{"formula": "Na4SiSe3S", "sg": "P21", "xc": "DFT (PBE)", "shear modulus [GPa]": 7.9, "Young's modulus E [GPa]": 20}
{"formula": "MgPd2Cd", "sg": "P4/mmm", "case": "without spin polarization", "xc": "r2SCAN meta-GGA", "shear modulus [GPa]": 45, "Young's modulus E [GPa]": 120}
{"formula": "CoBe4Si", "sg": "F-43m", "xc": "r2SCAN meta-GGA", "shear modulus [GPa]": 145, "Young's modulus E [GPa]": 337}
{"formula": "ThRhSn", "sg": "P-62m", "xc": "r2SCAN meta-GGA", "shear modulus [GPa]": 53, "Young's modulus E [GPa]": 139}
{"formula": "TbRhPtGe", "sg": "Pna21", "xc": "DFT (PBE)", "shear modulus [GPa]": 47.3, "Young's modulus E [GPa]": 127}
{"formula": "calcium carbonate", "sg": "P21/c", "xc": "r2SCAN meta-GGA", "shear modulus [GPa]": 30, "Young's modulus E [GPa]": 79, "expt.": "CaCO3 (calcite, R-3c): shear modulus 32 GPa (isotropic polycrystal average), Young's modulus 85 GPa"}
{"formula": "LiMgBN2", "sg": "I-4m2", "xc": "r2SCAN meta-GGA", "shear modulus [GPa]": 26, "Young's modulus E [GPa]": 70}
{"formula": "Fe2CoNi", "sg": "Fm-3m", "xc": "r2SCAN meta-GGA", "shear modulus [GPa]": 48.4, "Young's modulus E [GPa]": 134}
{"formula": "Zn4TlAs3", "sg": "R-3m", "xc": "r2SCAN+rVV10", "shear modulus [GPa]": 27, "Young's modulus E [GPa]": 68}
{"formula": "Gd4Pt3Tl4", "sg": "P-43m", "xc": "r2SCAN meta-GGA", "shear modulus [GPa]": 19, "Young's modulus E [GPa]": 53}
{"formula": "MnOs", "sg": "Pm-3m", "xc": "r2SCAN meta-GGA", "shear modulus [GPa]": 140, "Young's modulus E [GPa]": 355}
{"formula": "LiAuGa", "sg": "P-62m", "xc": "r2SCAN meta-GGA", "shear modulus [GPa]": 26, "Young's modulus E [GPa]": 70}
{"formula": "europium(II) metaborate", "sg": "Fdd2", "xc": "r2SCAN meta-GGA", "shear modulus [GPa]": 34, "Young's modulus E [GPa]": 89}
{"formula": "EuCo2Si2", "sg": "I4/mmm", "xc": "r2SCAN meta-GGA", "shear modulus [GPa]": 88, "Young's modulus E [GPa]": 209}
{"formula": "MgAg4Al3", "sg": "Im-3m", "xc": "r2SCAN meta-GGA", "shear modulus [GPa]": 17, "Young's modulus E [GPa]": 49}
{"formula": "GdZr4N5", "sg": "P4/nmm", "xc": "r2SCAN meta-GGA", "shear modulus [GPa]": 147, "Young's modulus E [GPa]": 363}